DFT results

HgZn2Se3 in Cc, (33-1) surface, ending in Se over HgZn2Se2 and, on the other side, ending in HgZn2Se2 over Se
functional: r2SCAN+rVV10
average surface energy: 0.46 J m⁻²
mean tensile surface stress averaged over in-plane directions: 0.3 N/m

Mg2Rh3Sb2(0001) in R3m, outermost layer Sb, subsurface Rh and, on the other side, outermost layer Mg, subsurface Rh and Sb
functional: r²SCAN
average surface energy: 1.07 J m⁻²
mean tensile surface stress averaged over in-plane directions: 0.8 N/m

Zn2GeSiP4(101) in I-4, outermost layer Zn, subsurface P and Ge and, on the other side, outermost layer P, subsurface Zn
functional: r²SCAN
average surface energy: 1.14 J m⁻²
mean tensile surface stress averaged over in-plane directions: 1.0 N/m

TiRh4In3 in I4/mmm, (101) surface, ending in half a plane of Rh over In and, on the other side, ending in half a plane of Rh over In, Rh and Ti
functional: r²SCAN
average surface energy: 1.72 J m⁻²
mean tensile surface stress averaged over in-plane directions: 3.0 N/m

V3SiC in Pnma, (001) surface, ending in V over C, V and V and, on the other side, ending in Si over V
functional: r²SCAN
average surface energy: 2.76 J m⁻²
mean tensile surface stress averaged over in-plane directions: 2.0 N/m

EuCu4Al8(101) in I4/mmm, outermost layer half a plane of Al, subsurface Al and Cu2Al2 and, on the other side, outermost layer half a plane of Al, subsurface EuCu2Al2
functional: r²SCAN
average surface energy: 1.31 J m⁻²
mean tensile surface stress averaged over in-plane directions: 1.4 N/m

Mn3Fe2Si3(0001) in P63/mcm, outermost layer Mn3Si3, subsurface 2 Fe and, on the other side, outermost layer 2 Fe, subsurface Mn3Si3
functional: r²SCAN
average surface energy: 1.92 J m⁻²
mean tensile surface stress averaged over in-plane directions: 0.8 N/m

YMn4Al8 in I4/mmm, (101) surface, ending in YMn2Al2 over Al and, on the other side, ending in Al over Al and Mn2Al2
functional: r²SCAN
average surface energy: 1.64 J m⁻²
mean tensile surface stress averaged over in-plane directions: 0.1 N/m

W2MnB2 in P4/mbm, (100) surface, ending in Mn over B and, on the other side, ending in B over W
functional: r²SCAN
average surface energy: 3.28 J m⁻²
mean tensile surface stress averaged over in-plane directions: 3.5 N/m

CeNiAs(10-11) in P-6m2, outermost layer Ni, subsurface Ce and, on the other side, outermost layer As, subsurface Ce
functional: r²SCAN
average surface energy: 1.11 J m⁻²
mean tensile surface stress averaged over in-plane directions: 0.7 N/m

Ca6MoO8(110) in I4/mmm, outermost layer Ca2MoO4, subsurface O and, on the other side, outermost layer O, subsurface Ca4O2
functional: r2SCAN+U
average surface energy: 0.84 J m⁻²
ESS − EV (filled surface states): 0.50 eV
mean tensile surface stress averaged over in-plane directions: 1.5 N/m

HfAuGa(10-11) in P-6m2, outermost layer half a plane of Au, subsurface Ga and, on the other side, outermost layer half a plane of Au, subsurface Hf
functional: r²SCAN
average surface energy: 1.80 J m⁻²
mean tensile surface stress averaged over in-plane directions: 1.0 N/m

ScHfGe2(100) in Amm2, outermost layer ScGe, subsurface HfGe and, on the other side, outermost layer HfGe, subsurface ScGe
functional: r²SCAN
average surface energy: 1.43 J m⁻²
mean tensile surface stress averaged over in-plane directions: 1.9 N/m

UPdSn(0001) in P63/mmc, outermost layer PdSn, subsurface U and, on the other side, outermost layer U, subsurface PdSn
functional: r²SCAN
average surface energy: 1.29 J m⁻²
mean tensile surface stress averaged over in-plane directions: 1.6 N/m

TiRh in P4/mmm, (001) surface, ending in Rh over Ti and, on the other side, ending in Ti over Rh
functional: r²SCAN
average surface energy: 2.30 J m⁻²
mean tensile surface stress averaged over in-plane directions: 0.4 N/m

ZrMnIr in Imma, (101) surface, ending in half a plane of Zr over Mn and, on the other side, ending in half a plane of Zr over MnIr2
functional: r²SCAN
average surface energy: 2.30 J m⁻²
mean tensile surface stress averaged over in-plane directions: 0.7 N/m

LaCoIn5(101) in P4/mmm, outermost layer In, subsurface In and CoIn and, on the other side, outermost layer La, subsurface In
functional: r²SCAN
average surface energy: 0.98 J m⁻²
mean tensile surface stress averaged over in-plane directions: 1.3 N/m

Y4Fe3B6(001) in C2/m, outermost layer 2 Y, subsurface Fe and, on the other side, outermost layer Fe, subsurface 2 Y
functional: r²SCAN
average surface energy: 1.15 J m⁻²
mean tensile surface stress averaged over in-plane directions: 0.7 N/m

GdMg2 in Fd-3m, (100) surface, ending in 2 Mg over Gd and, on the other side, ending in Gd over 2 Mg
functional: r²SCAN
average surface energy: 0.99 J m⁻²
mean tensile surface stress averaged over in-plane directions: 0.4 N/m

LaCoAsN in P4/nmm, (001) surface, ending in As over 2 Co and, on the other side, ending in La over N
functional: r²SCAN
average surface energy: 0.97 J m⁻²
mean tensile surface stress averaged over in-plane directions: 2.0 N/m

Heusler Ni2ZrGa in Fm-3m, (111) surface, ending in half a plane of Ni over Zr and, on the other side, ending in half a plane of Ni over Ga
functional: r²SCAN
average surface energy: 2.03 J m⁻²
mean tensile surface stress averaged over in-plane directions: 3.3 N/m

Cs2NaMnF6(001) in C2/m, outermost layer half a plane of Na, subsurface Cs and, on the other side, outermost layer half a plane of Na, subsurface F
functional: r2SCAN+U
average surface energy: 0.44 J m⁻²
ESS − EV (filled surface states): 0.41 eV
depth of empty surface states below the conduction band minimum: 0.13 eV
mean tensile surface stress averaged over in-plane directions: 0.0 N/m

ScVP(101) in P4/nmm, outermost layer Sc, subsurface Sc and, on the other side, outermost layer V, subsurface 2 P
functional: r²SCAN
average surface energy: 2.21 J m⁻²
mean tensile surface stress averaged over in-plane directions: 0.9 N/m

Mn8N in I4/mmm, (001) surface, ending in Mn over 2 Mn and, on the other side, ending in Mn4N over Mn
functional: r²SCAN
average surface energy: 1.58 J m⁻²
mean tensile surface stress averaged over in-plane directions: 1.4 N/m

Sc2TiRh5B2 in P4/mbm, (100) surface, ending in Sc over Rh and, on the other side, ending in B over Rh
functional: r²SCAN
average surface energy: 2.43 J m⁻²
mean tensile surface stress averaged over in-plane directions: 2.2 N/m

DyCoC(101) in P42/mmc, outermost layer Dy, subsurface CoC2 and, on the other side, outermost layer Co, subsurface Dy
functional: r²SCAN
average surface energy: 1.95 J m⁻²
mean tensile surface stress averaged over in-plane directions: 1.2 N/m

Ca2Ag3Au(001) in Cm, outermost layer Ag, subsurface CaAg and, on the other side, outermost layer Ag, subsurface CaAu
functional: r²SCAN
average surface energy: 0.77 J m⁻²
mean tensile surface stress averaged over in-plane directions: 0.4 N/m

VWP4(001) in Cm, outermost layer half a plane of P, subsurface P and W and, on the other side, outermost layer half a plane of P, subsurface V
functional: r²SCAN
average surface energy: 1.69 J m⁻²
mean tensile surface stress averaged over in-plane directions: 0.7 N/m

Nb3Se4(21-30) in P63/m, outermost layer Se, subsurface Nb, Se, half a plane of Se, Se, Nb and Nb and, on the other side, outermost layer Nb, subsurface Se, half a plane of Se, Se, Nb, Nb, Se and Nb
functional: r²SCAN
average surface energy: 0.75 J m⁻²
mean tensile surface stress averaged over in-plane directions: 0.5 N/m

ordered Na0.5Li1.5Ge(001) in Pnma, outermost layer half a plane of Na, subsurface Li and, on the other side, outermost layer half a plane of Na, subsurface Ge
functional: r²SCAN
average surface energy: 0.73 J m⁻²
mean tensile surface stress averaged over in-plane directions: 0.2 N/m

Sc6Zn5Sn(001) in Cmmm, outermost layer Zn2Sn, subsurface 3 Sc and, on the other side, outermost layer 3 Sc, subsurface 3 Zn
functional: r²SCAN
average surface energy: 1.49 J m⁻²
mean tensile surface stress averaged over in-plane directions: 1.4 N/m

HfNbGaC in P-3m1, (10-11) surface, ending in Hf over C and, on the other side, ending in Ga over Nb and C
functional: r²SCAN
average surface energy: 2.23 J m⁻²
mean tensile surface stress averaged over in-plane directions: 1.7 N/m